amorphous Al2O3 with 7.2 OH per nm², bis(tert-butylimido)bis(dimethylamido)molybdenum adsorbed on a full inhibitor layer of bis(dimethylamino)dimethylsilane (bound by SiMe2(NMe2)2 + H* → SiC4H12N* + C2H7N; 1.8 per nm²), 1.11 nm² cell; r2SCAN+rVV10 (remark: not checked against measurements; crowded by its periodic images; one patch of a glass that a learned potential made; the slab has a lower form); non-dissociative adsorption energy (negative if bound): -0.69 eV
a-Si3N4 with 4.3 NH2/nm² and 4.3 NH/nm², Hf(NO3)4 adsorbed on a full inhibitor layer of acetic acid (bound by AcOH + NH2* → C2H3O2* + NH3; 4.3 per nm²), less one molecule per cell,, in-plane cell area 1.16 nm²; ωB97M-V//r2SCAN+rVV10 (remark: not checked against measurements; one patch of a glass that a learned potential made; the slab has a lower form); non-dissociative adsorption energy (negative if bound): -1.62 eV
pristine Pt(111), H2O adsorbed on a full inhibitor layer of (dimethylamino)trimethylsilane (bound by SiMe3(NMe2) → SiC5H14N* + ½ H2; 1.8 per nm²), in-plane cell area 1.67 nm²; optB88-vdW//r2SCAN+rVV10 (remark: r2SCAN+rVV10 missed its lab check on layers' densities and losses); non-dissociative adsorption energy (negative if bound): -0.36 eV
amorphous SiO2 surface with an OH density of 4.1 nm⁻², (3-aminopropyl)triethoxysilane adsorbed, in-plane cell area 1.45 nm²; HSE06-D3(BJ)//r2SCAN+rVV10 (remark: not checked against measurements; one patch of a glass that a learned potential made; the slab has a lower form); non-dissociative adsorption energy (negative if bound): -1.82 eV
TiN (100), bare, methoxo(methyl)bis(methylcyclopentadienyl)hafnium adsorbed, in-plane cell area 1.16 nm²; optB88-vdW//r2SCAN+rVV10 (remark: not checked against measurements); non-dissociative adsorption energy (negative if bound): -1.34 eV
amorphous WO3 with 4.1 OH/nm² (model of the native oxide on W), tetrakis(ethylmethylamido)hafnium adsorbed, in-plane cell area 1.46 nm²; r2SCAN+rVV10 (remark: not checked against measurements; one patch of a glass that a learned potential made); non-dissociative adsorption energy (negative if bound): -1.91 eV
bare Ru(0001), bis(ethylcyclopentadienyl)ruthenium adsorbed on a full inhibitor layer of N,N-dimethylaniline (bound by PhNMe2 → C8H10N* + ½ H2; 1.9 per nm²), 1.57 nm² cell; rev-vdW-DF2//r2SCAN+rVV10 (remark: not checked against measurements); non-dissociative adsorption energy (negative if bound): -0.73 eV
AlN(0001) with every outermost Al atom capped, 75% by NH2 and 25% by NH3, (dimethylamino)trimethylsilane adsorbed, in-plane cell area 1.00 nm²; ωB97M-V//r2SCAN+rVV10 (remark: not checked against measurements; the polar slab has an unscreened field); non-dissociative adsorption energy (negative if bound): -0.68 eV
amorphous TiO2 surface with an OH density of 4.1 nm⁻², tetrakis(dimethylamido)hafnium adsorbed on a full inhibitor layer of acetylacetone (enol) (bound by Hacac + OH* → C5H7O2* + H2O; 2.0 per nm²), less one molecule per cell,, in-plane cell area 1.46 nm²; optB88-vdW//r2SCAN+rVV10 (remark: not checked against measurements; one patch of a glass that a learned potential made); non-dissociative adsorption energy (negative if bound): -1.91 eV
amorphous HfO2 surface with an OH density of 6.7 nm⁻², tetrakis(ethylmethylamido)hafnium adsorbed on a full inhibitor layer of trimethoxy(propyl)silane (bound by Si(nPr)(OMe)3 + H* → SiC5H13O2* + CH4O; 2.5 per nm²), less one molecule per cell,, in-plane cell area 1.19 nm²; ωB97M-V//r2SCAN+rVV10 (remark: not checked against measurements; crowded by its periodic images; one patch of a glass that a learned potential made); non-dissociative adsorption energy (negative if bound): -1.10 eV
pristine Cu(111), (cyclopentadienyl)tris(dimethylamido)hafnium adsorbed on a full inhibitor layer of pyridine (bound by pyridine → C5H4N* + ½ H2; 4.7 per nm²), in-plane cell area 1.48 nm²; r2SCAN+rVV10 (remark: not checked against measurements); non-dissociative adsorption energy (negative if bound): -0.65 eV
Si(100)-(2×1) with two H per dimer, one on each dimer atom, trimethoxy(propyl)silane adsorbed, in-plane cell area 1.18 nm²; optB88-vdW//r2SCAN+rVV10 (remark: not checked against measurements); non-dissociative adsorption energy (negative if bound): -0.71 eV
bare W(110), Hf(NO3)4 adsorbed on a full inhibitor layer of butanethiol (bound by BuSH → C4H9* + S* + ½ H2; 2.7 per nm²), 1.48 nm² cell; optB88-vdW//r2SCAN+rVV10 (remark: not checked against measurements; its electronic state is in doubt; the adsorbed precursor is ionized, so this holds only at about one per cell); non-dissociative adsorption energy (negative if bound): -1.23 eV
Ge(100)-(2×1), with one H on each dimer atom, PH3 adsorbed, 1.28 nm² cell; ωB97M-V//r2SCAN+rVV10 (remark: not checked against measurements); non-dissociative adsorption energy (negative if bound): -0.30 eV
bare Mo(110), MoCl5 adsorbed on a full inhibitor layer of methanethiol (bound by MeSH → CH3S* + ½ H2; 7.8 per nm²), 1.54 nm² cell; optB88-vdW//r2SCAN+rVV10 (remark: not checked against measurements; the adsorbed precursor is ionized, so this holds only at about one per cell); non-dissociative adsorption energy (negative if bound): -2.30 eV
hydroxylated m-ZrO2(-111) slab carrying 4.5 bridging OH per nm², bis(ethylcyclopentadienyl)ruthenium adsorbed on a full inhibitor layer of bis(dimethylamino)dimethylsilane (bound by SiMe2(NMe2)2 + H* → SiC4H12N* + C2H7N; 2.3 per nm²), less one molecule per cell,, in-plane cell area 1.33 nm²; rev-vdW-DF2//r2SCAN+rVV10 (remark: not checked against measurements); non-dissociative adsorption energy (negative if bound): -1.00 eV